r2SCAN+rVV10 predicts that CsTl2I4 (I4/mmm) has a magnetic moment of 0.00 μB/atom.
r2SCAN meta-GGA gives Ca3Ni2Ge7 (Cmmm) a magnetic moment of 0.00 μB/atom.
r2SCAN meta-GGA gives Hf5ZnSb3 (P63/mcm) a magnetic moment of 0.00 μB/atom.
r2SCAN meta-GGA predicts that Na2Mn(SO4)F2 (Cmcm) (remark: the magnetic order is undecided) has a magnetic moment of 0.00 μB/atom.
HSEsol gives stannite-type copper magnesium tin selenide a magnetic moment of 0.00 μB/atom.
r2SCANh predicts that Li2ZnO2 (P-42m) has a magnetic moment of 0.00 μB/atom.
HSE06 hybrid DFT predicts that Ba2LaTaO6 (Fm-3m) has a magnetic moment of 0.00 μB/atom.
r2SCAN meta-GGA gives TlPtF6 (R-3) a magnetic moment of 0.00 μB/atom.